Formula  Space group  Functional  Highest spin moment of any atom [μ_B]
neptunium iodide NpI$_{3}$  Cmcm  TM  3.957
CuIn4MnSe8  R3m  HSE06  4.257